Calculations on Zr7SnNb2C4N6 (P1) (close pair) with PBEsol yield a shortest distance between the two Sn atoms of 3.221 Å.